formula  symmetry  system  functional  result
CaMnO2  R-3m  ion: H, by: interstitial, directions: 1  r2SCAN+U (on a learned potential's structures, which DFT didn't relax again where its forces were small, with any size correction from that potential's own relaxations)  migration energy Em of H_i along the easiest route 0.48 eV
orthorhombic Ba₂AgO₃ (barium silver oxide)  Immm, no. 71  (001) face  r2SCAN+rVV10  WF 2.21 eV
triclinic Li₂Y₁₄IrO₁₄I₁₉  P-1, no. 2  -  r2SCAN  total magnetic moment per atom 0.00 μB/atom
trigonal RhZr₂Te₆ (rhodium zirconium telluride)  P-3m1, no. 164  (0001) face  r2SCAN  surface energy 0.05 J/m2
rhombohedral NaNbN₂ (sodium niobium nitride)  R32, no. 155  -  r2SCAN  modulus of elasticity in shear 29 GPa; modulus of elasticity in tension 76 GPa
orthorhombic ZnBe₂O₃ (zinc beryllium oxide)  Cmc2₁, no. 36  -  HSEsol  atomic volume 8.0 Å³/atom
rhombohedral carbon dioxide  R-3c, no. 167  -  r2SCAN  optical dielectric constant calculated with r2SCAN 2.01
cubic ordered K₀.₅Li₀.₅Ba₀.₅Sr₀.₅H₃  F-43m, no. 216  -  r2SCAN  ρ 2.80 g/cm³; energy above the lowest-energy combination of other phases 159 meV atom⁻¹; cohesive energy (E_coh) 2.44 eV/atom
rhombohedral ordered Ta₀.₈Nb₀.₂Re(10-17) surface  R-3m, no. 166  -  r2SCAN  surface energy 3.60 J/m2
trigonal Hf₃Mo₆C₈ (hafnium molybdenum carbide)  P-31m, no. 162  (11-22) face  the study of adsorption in HSE06+D4 (starting from r2SCAN's structures)  E_ads(H) from HSE06+D4 -0.57 eV; E_ads(N) from HSE06+D4 -0.65 eV; HSE06-D4 adsorption energy of H relative to that of N 0.08 eV
tetragonal PtSnGe₂As₄(111) surface  I-42m, no. 121  -  r2SCAN+rVV10  surface energy 0.56 J/m2
rhombohedral NdMo₆As₂S₆(11-20) surface  R-3, no. 148  -  r2SCAN  H₂ adsorption energy ΔE_ads in the molecular state from r2SCAN -0.44 eV